DFT results

With DFT-r2SCAN, we obtain for an O atom (bonded to 2 In and 2 Zn; 3.32 Å from the defect) at an O vacancy holding two H (charge +2; as one H on metal and a hydroxyl; the missing O was bonded to 1 In, 1 Ga and 2 Zn; nearest metals Ga at 1.8 Å, Zn at 2.1 Å, In at 2.3 Å, Zn at 2.5 Å and Zn at 3.3 Å) in a-InGaZnO4 (cooling rate 270 K/ps) (remark: not checked against measurements; a learned potential made the glass; without the cell's charged background, about 0.2 eV higher per unit of positive charge; with the core hole its sign may differ) an initial-state O 1s binding-energy shift (relative to its element's mean in the defect-free film) of 0.28 eV and an initial-state O 1s binding-energy shift (relative to the same atom without the defect) of 0.55 eV.

With DFT-r2SCAN, we obtain for an O atom (bonded to 3 In and 1 Ga; 3.38 Å from the defect) at interstitial H (charge -1; as H on metal; nearest metals Ga at 1.7 Å, In at 2.0 Å, In at 2.7 Å, Ga at 3.0 Å and In at 3.6 Å) in amorphous indium-gallium oxide (1:1 In:Ga) (remark: not checked against measurements; a learned potential made the glass; usually not the lowest form at this charge; without the cell's charged background, about 0.2 eV higher per unit of positive charge; with the core hole its sign may differ) an initial-state O 1s binding-energy shift (relative to its element's mean in the defect-free film) of 0.14 eV and an initial-state O 1s binding-energy shift (relative to the same atom without the defect) of -0.24 eV.

With DFT-r2SCAN, we obtain for an O atom (bonded to 1 In, 1 Ga and 1 Zn; 3.82 Å from the defect) at interstitial H (charge +1; as a hydroxyl; nearest metals In at 2.5 Å, Zn at 2.5 Å, In at 2.7 Å, In at 2.7 Å and Zn at 2.7 Å) in amorphous In-Ga-Zn oxide (In:Ga:Zn = 1:1:2) (remark: not checked against measurements; a learned potential made the glass; without the cell's charged background, about 0.2 eV higher per unit of positive charge; with the core hole its sign may differ) an initial-state O 1s binding-energy shift (relative to its element's mean in the defect-free film) of -0.54 eV and an initial-state O 1s binding-energy shift (relative to the same atom without the defect) of 0.18 eV.

Calculations on an O atom (bonded to 3 In and 1 Zn; 3.02 Å from the defect) at an O vacancy holding two H (charge +2; as one H on metal and a hydroxyl; the missing O was bonded to 2 In and 1 Zn; nearest metals In at 2.0 Å, In at 2.1 Å, Zn at 2.3 Å, In at 3.2 Å and Zn at 3.3 Å) in a-In–Ga–Zn–O with cation ratio In:Ga:Zn = 5:1:3 with DFT-r2SCAN (remark: not checked against measurements; a learned potential made the glass; without the cell's charged background, about 0.2 eV higher per unit of positive charge; with the core hole its sign may differ) yield an initial-state O 1s binding-energy shift (relative to its element's mean in the defect-free film) of 0.89 eV and an initial-state O 1s binding-energy shift (relative to the same atom without the defect) of -0.16 eV.